First-principles data

PBEsol on HSE06 geometries predicts that Li_Ga–Mg_Ga in wurtzite GaN in P6_3mc (charge -1, spin 1, about Cs symmetry, nucleus: Li with 4 N at 1.93 to 2.27 Å, part of the defect, 2.19 Å from the atom with the most spin) has an a_iso(⁷Li) of -5.68 MHz, an anisotropic ⁷Li hyperfine constant b (A∥ = a + 2b) of -1.00 MHz, a ⁷Li quadrupole coupling constant (QCC) of 0.26 MHz and a spin-up minus spin-down electron count in the atom's Voronoi cell of 0.046 electrons.